crystal & case & method & remark & result \\
\hline
In$_2$O$_3$ with an amorphous structure & O atom (bonded to 3 In; to 4 In without the defect; 2.39 Å from the defect) at an O vacancy (charge +2; the missing O was bonded to 4 In; nearest metals In at 2.1 Å, In at 2.1 Å, In at 2.6 Å, In at 3.0 Å and In at 3.5 Å) & HSE06 on r2SCAN geometries & such values missed their lab check; a learned potential made the glass & ¹⁷O quadrupole coupling C_Q (eQV_zz/h) 4.67 MHz \\
amorphous In-Zn mixed oxide with a molar In-to-Zn ratio of 1:5 & O atom (bonded to 1 In and 3 Zn; 3.55 Å from the defect) at interstitial H (charge -1; as H on metal; nearest metals Zn at 1.7 Å, In at 1.9 Å, In at 2.8 Å, Zn at 2.8 Å and Zn at 2.9 Å) & HSE06 on r2SCAN geometries & such values missed their lab check; a learned potential made the glass; usually not the lowest form at this charge & ¹⁷O quadrupole coupling C_Q (eQV_zz/h) 1.07 MHz \\
In-Ga-Zn oxide (amorphous, 3:1:1 metal atomic ratio) & O atom (bonded to 3 In and 1 Zn; 2.63 Å from the defect) at an O vacancy holding two H (charge +2; as one H on metal and a hydroxyl; the missing O was bonded to 3 In and 1 Zn; nearest metals In at 2.1 Å, In at 2.2 Å, Zn at 2.7 Å, In at 2.7 Å and Zn at 2.9 Å) & HSE06 on r2SCAN geometries & such values missed their lab check; a learned potential made the glass & ¹⁷O quadrupole coupling C_Q (eQV_zz/h) 1.03 MHz \\
amorphous Ga-Zn oxide (Ga:Zn = 5:1) & O atom (bonded to 2 Ga and 1 Zn at 1.82 to 1.97 Å) (the lower in coupling of 2 such), defect-free, quenched sample 4 & r2SCAN with semicore states & such values missed their lab check; a learned potential made the glass & ¹⁷O quadrupole coupling C_Q (eQV_zz/h) 5.22 MHz \\
In-Ga-Zn oxide (amorphous, 1:2:1 metal atomic ratio) & O atom (bonded to 1 In and 2 Ga; 2.81 Å from the defect) at an O vacancy (charge 0; the missing O was bonded to 2 Ga and 1 Zn; nearest metals Zn at 1.6 Å, Ga at 1.7 Å, Ga at 2.3 Å, Ga at 2.8 Å and Zn at 3.7 Å) & DFT-r2SCAN & such values missed their lab check; a learned potential made the glass & ¹⁷O quadrupole coupling C_Q (eQV_zz/h) 6.27 MHz; EFG asymmetry parameter η 0.14 \\
In-Ga-Zn oxide (amorphous, 2:1:3 metal atomic ratio) & O atom (bonded to 1 Ga and 3 Zn; 3.45 Å from the defect) at interstitial H (charge -1; as a hydroxyl; nearest metals Zn at 2.5 Å, Ga at 2.7 Å, Zn at 2.7 Å, In at 2.9 Å and In at 2.9 Å) & DFT-r2SCAN & such values missed their lab check; a learned potential made the glass; it may ionize in a larger cell; metals trap two of the electrons, and in HSE06 such forms are almost never as stable as charge +1; includes a lasting rearrangement of the glass & ¹⁷O quadrupole coupling C_Q (eQV_zz/h) -2.66 MHz; EFG asymmetry parameter η 0.45 \\
amorphous In-Ga oxide (In:Ga = 3:1) & O atom (bonded to 2 In and 2 Ga at 1.82 to 2.38 Å), defect-free, quenched sample 8 & r2SCAN with semicore states & such values missed their lab check; a learned potential made the glass & ¹⁷O quadrupole coupling C_Q (eQV_zz/h) 3.63 MHz \\
amorphous In-Ga-Zn oxide (In:Ga:Zn = 1:3:6) & O atom (bonded to 1 Ga and 3 Zn; 3.29 Å from the defect) at interstitial H (charge -1; as a hydroxyl; nearest metals Zn at 2.5 Å, Ga at 2.5 Å, Zn at 2.5 Å, Ga at 2.7 Å and Zn at 3.0 Å) & HSE06 on r2SCAN geometries & such values missed their lab check; a learned potential made the glass; metals trap two of the electrons, and in HSE06 such forms are almost never as stable as charge +1; includes a lasting rearrangement of the glass & ¹⁷O quadrupole coupling C_Q (eQV_zz/h) 2.37 MHz \\
amorphous In-Ga oxide (In:Ga = 2:1) & O atom (bonded to 1 In and 2 Ga; 2.96 Å from the defect) at interstitial H (charge -1; as a hydroxyl; nearest metals Ga at 2.4 Å, In at 2.7 Å, In at 2.8 Å, Ga at 2.8 Å and In at 3.0 Å) & HSE06 on r2SCAN geometries & such values missed their lab check; a learned potential made the glass; it may ionize in a larger cell; metals trap two of the electrons, and in HSE06 such forms are almost never as stable as charge +1 & ¹⁷O quadrupole coupling C_Q (eQV_zz/h) 5.46 MHz \\
amorphous Ga-Zn mixed oxide with a molar Ga-to-Zn ratio of 1:1 & O atom (bonded to 4 Zn; 3.75 Å from the defect) at an O vacancy (charge 0; the missing O was bonded to 3 Ga; nearest metals Ga at 1.5 Å, Ga at 1.9 Å, Ga at 2.1 Å, Zn at 3.2 Å and Zn at 3.6 Å) & DFT-r2SCAN & such values missed their lab check; a learned potential made the glass; includes a lasting rearrangement of the glass & ¹⁷O quadrupole coupling C_Q (eQV_zz/h) 2.52 MHz; EFG asymmetry parameter η 0.74 \\
amorphous In-Ga mixed oxide with a molar In-to-Ga ratio of 1:1 & O atom (bonded to 1 In and 2 Ga; 2.58 Å from the defect) at interstitial H (charge -1; as H on metal; nearest metals Ga at 1.7 Å, Ga at 2.0 Å, In at 3.1 Å, In at 3.1 Å and In at 3.3 Å) & LAK on r2SCAN geometries & such values missed their lab check; a learned potential made the glass; usually not the lowest form at this charge & ¹⁷O quadrupole coupling C_Q (eQV_zz/h) 4.92 MHz \\
amorphous In-Zn oxide (In:Zn = 1:2) & O atom (bonded to 1 In and 3 Zn; 4.00 Å from the defect) at interstitial H (charge +1; as a hydroxyl; nearest metals Zn at 2.4 Å, Zn at 2.5 Å, Zn at 2.6 Å, Zn at 2.7 Å and In at 2.7 Å) & LAK on r2SCAN geometries & such values missed their lab check; a learned potential made the glass & ¹⁷O quadrupole coupling C_Q (eQV_zz/h) -2.75 MHz \\
Ga$_2$O$_3$ with an amorphous structure & O atom (bonded to 3 Ga; 3.09 Å from the defect) at an O vacancy (charge +2; the missing O was bonded to 2 Ga; nearest metals Ga at 2.5 Å, Ga at 2.9 Å, Ga at 3.2 Å, Ga at 3.4 Å and Ga at 3.6 Å) & DFT-r2SCAN & such values missed their lab check; a learned potential made the glass; includes a lasting rearrangement of the glass & ¹⁷O quadrupole coupling C_Q (eQV_zz/h) 5.80 MHz; EFG asymmetry parameter η 0.47 \\
amorphous In-Zn mixed oxide with a molar In-to-Zn ratio of 5:1 & O atom (bonded to 3 In and 1 Zn at 2.07 to 2.33 Å), sample 3, generated by quenching, no defect introduced & LAK on r2SCAN geometries & such values missed their lab check; a learned potential made the glass & ¹⁷O quadrupole coupling C_Q (eQV_zz/h) -1.88 MHz \\
In-Ga-Zn oxide (amorphous, 5:1:6 metal atomic ratio) & O atom (bonded to 2 In, 1 Ga and 1 Zn; 3.96 Å from the defect) at interstitial H (charge -1; as H on metal; nearest metals In at 1.8 Å, In at 1.9 Å, In at 2.8 Å, Ga at 3.1 Å and In at 3.5 Å) & HSE06 on r2SCAN geometries & such values missed their lab check; a learned potential made the glass; usually not the lowest form at this charge; includes a lasting rearrangement of the glass & ¹⁷O quadrupole coupling C_Q (eQV_zz/h) 3.77 MHz \\
amorphous Ga-Zn mixed oxide with a molar Ga-to-Zn ratio of 2:1 & O atom (bonded to 2 Ga and 1 Zn; 3.13 Å from the defect) at interstitial H (charge +1; as a hydroxyl; nearest metals Ga at 2.3 Å, Zn at 2.6 Å, Zn at 2.6 Å, Ga at 3.1 Å and Zn at 3.1 Å) & LAK on r2SCAN geometries & such values missed their lab check; a learned potential made the glass & ¹⁷O quadrupole coupling C_Q (eQV_zz/h) 3.48 MHz \\
InGaZnO$_4$ with an amorphous structure & O atom (bonded to 2 In, 1 Ga and 1 Zn; 2.61 Å from the defect) at an O vacancy with one H 3.5 Å away (charge -1; as H on metal; the missing O was bonded to 3 In and 1 Ga; the metals nearest to the vacant site are In at 1.6 Å, In at 1.8 Å, In at 2.2 Å, Zn at 3.5 Å and Ga at 3.6 Å) & LAK on r2SCAN geometries & such values missed their lab check; a learned potential made the glass; metals trap two of the electrons, and in HSE06 such forms are almost never as stable as charge +1 & ¹⁷O quadrupole coupling C_Q (eQV_zz/h) -0.90 MHz \\
amorphous In-Zn oxide (In:Zn = 2:1) & O atom (bonded to 2 In and 1 Zn; to 2 In and 2 Zn without the defect; 3.11 Å from the defect) at an O vacancy (charge +2; the missing O was bonded to 3 In; nearest metals In at 2.3 Å, In at 2.3 Å, In at 2.4 Å, Zn at 3.1 Å and In at 3.6 Å) & HSE06 on r2SCAN geometries & such values missed their lab check; a learned potential made the glass & ¹⁷O quadrupole coupling C_Q (eQV_zz/h) 3.81 MHz \\
amorphous In-Ga-Zn oxide (In:Ga:Zn = 2:1:2) & O atom (bonded to 3 In; 2.56 Å from the defect) at interstitial H (charge -1; as H on metal; nearest metals Zn at 1.7 Å, Zn at 1.7 Å, In at 3.2 Å, In at 3.2 Å and Zn at 3.5 Å) & LAK on r2SCAN geometries & such values missed their lab check; a learned potential made the glass; usually not the lowest form at this charge & ¹⁷O quadrupole coupling C_Q (eQV_zz/h) 5.29 MHz \\
In-Ga-Zn oxide (amorphous, 5:1:3 metal atomic ratio) & O atom (bonded to 1 In and 2 Zn at 1.90 to 2.05 Å), sample 5, generated by quenching, no defect introduced & LAK on r2SCAN geometries & such values missed their lab check; a learned potential made the glass & ¹⁷O quadrupole coupling C_Q (eQV_zz/h) 4.08 MHz \\
amorphous In-Ga-Zn oxide (In:Ga:Zn = 1:4:1) & O atom (bonded to 1 In and 2 Ga; 2.99 Å from the defect) at an O vacancy (charge 0; the missing O was bonded to 1 In, 1 Ga and 1 Zn; nearest metals Ga at 1.5 Å, In at 1.6 Å, Zn at 2.2 Å, Ga at 3.3 Å and Ga at 3.6 Å) & DFT-r2SCAN & such values missed their lab check; a learned potential made the glass & ¹⁷O quadrupole coupling C_Q (eQV_zz/h) 5.42 MHz; EFG asymmetry parameter η 0.27 \\
In-Ga-Zn oxide (amorphous, 2:1:1 metal atomic ratio) & O atom (bonded to 2 Ga and 1 Zn; to 2 Ga and 2 Zn without the defect; 2.37 Å from the defect) at an O vacancy holding one H (charge +1; as H on metal; the missing O was bonded to 1 In, 2 Ga and 1 Zn; nearest metals Ga at 1.8 Å, Zn at 1.8 Å, In at 2.2 Å, Ga at 2.9 Å and In at 3.7 Å) & DFT-r2SCAN & such values missed their lab check; a learned potential made the glass & ¹⁷O quadrupole coupling C_Q (eQV_zz/h) 5.05 MHz; EFG asymmetry parameter η 0.63 \\
amorphous In-Ga oxide (In:Ga = 1:5) & O atom (bonded to 3 Ga; 2.53 Å from the defect) at an O vacancy holding one H (charge -1; as H on metal; the missing O was bonded to 3 Ga; nearest metals Ga at 1.4 Å, Ga at 1.9 Å, Ga at 2.0 Å, Ga at 3.2 Å and Ga at 3.5 Å) & LAK on r2SCAN geometries & such values missed their lab check; a learned potential made the glass; metals trap two of the electrons, and in HSE06 such forms are almost never as stable as charge +1 & ¹⁷O quadrupole coupling C_Q (eQV_zz/h) 3.38 MHz \\
amorphous In-Ga oxide (In:Ga = 1:2) & O atom (bonded to 2 In and 1 Ga; 3.26 Å from the defect) at an O vacancy holding one H (charge +1; as H on metal; the missing O was bonded to 1 In and 2 Ga; nearest metals Ga at 1.9 Å, In at 2.3 Å, Ga at 2.5 Å, Ga at 2.8 Å and Ga at 3.5 Å) & HSE06 on r2SCAN geometries & such values missed their lab check; a learned potential made the glass; the sign means little, as η is near 1 & ¹⁷O quadrupole coupling C_Q (eQV_zz/h) 4.43 MHz \\
amorphous In-Ga-Zn oxide (In:Ga:Zn = 3:2:1) & O atom (of a hydroxyl; neighbours Ga at 1.93 Å (which has 4 O), In at 2.15 Å (5 O), In at 2.52 Å (6 O); H at 0.996 Å; 1.0 Å from the defect) at an O vacancy holding two H (charge +2; as one H on metal and a hydroxyl; the missing O was bonded to 3 In and 1 Ga; nearest metals In at 2.1 Å, In at 2.2 Å, Ga at 2.4 Å, In at 2.4 Å and Ga at 3.7 Å) & LAK on r2SCAN geometries & such values missed their lab check; a learned potential made the glass & ¹⁷O quadrupole coupling C_Q (eQV_zz/h) -4.73 MHz; EFG asymmetry parameter η 0.36 \\
amorphous In-Zn mixed oxide with a molar In-to-Zn ratio of 1:3 & O atom (bonded to 1 In and 3 Zn; 2.83 Å from the defect) at interstitial H (charge -1; as H on metal; nearest metals Zn at 1.7 Å, Zn at 1.8 Å, Zn at 2.4 Å, Zn at 3.0 Å and Zn at 3.3 Å) & LAK on r2SCAN geometries & such values missed their lab check; a learned potential made the glass; it may ionize in a larger cell; usually not the lowest form at this charge & ¹⁷O quadrupole coupling C_Q (eQV_zz/h) -1.63 MHz \\
amorphous Ga-Zn mixed oxide with a molar Ga-to-Zn ratio of 1:5 & O atom (bonded to 1 Ga and 3 Zn at 1.89 to 2.09 Å), sample 4, generated by quenching, no defect introduced & r2SCAN with semicore states & such values missed their lab check; a learned potential made the glass & ¹⁷O quadrupole coupling C_Q (eQV_zz/h) -0.91 MHz \\
amorphous Ga-Zn mixed oxide with a molar Ga-to-Zn ratio of 1:2 & O atom (bonded to 1 Ga and 3 Zn; 3.41 Å from the defect) at an O vacancy (charge 0; the missing O was bonded to 2 Ga and 1 Zn; nearest metals Zn at 1.5 Å, Ga at 1.9 Å, Ga at 2.4 Å, Ga at 2.9 Å and Zn at 3.2 Å) & HSE06 on r2SCAN geometries & such values missed their lab check; a learned potential made the glass; includes a lasting rearrangement of the glass & ¹⁷O quadrupole coupling C_Q (eQV_zz/h) 3.69 MHz \\
In-Ga-Zn oxide (amorphous, 3:1:2 metal atomic ratio) & O atom (bonded to 2 In and 2 Zn; 3.07 Å from the defect) at an O vacancy holding two H (charge +2; as one H on metal and a hydroxyl; the missing O was bonded to 1 In and 2 Zn; nearest metals Zn at 1.9 Å, Zn at 2.0 Å, In at 2.1 Å, In at 3.3 Å and Ga at 3.4 Å) & DFT-r2SCAN & such values missed their lab check; a learned potential made the glass & ¹⁷O quadrupole coupling C_Q (eQV_zz/h) 2.75 MHz; EFG asymmetry parameter η 0.69 \\
In-Ga-Zn oxide (amorphous, 2:3:1 metal atomic ratio) & O atom (bonded to 2 In and 1 Ga at 1.78 to 2.18 Å), sample 5, generated by quenching, no defect introduced & r2SCAN with semicore states & such values missed their lab check; a learned potential made the glass & ¹⁷O quadrupole coupling C_Q (eQV_zz/h) 5.26 MHz \\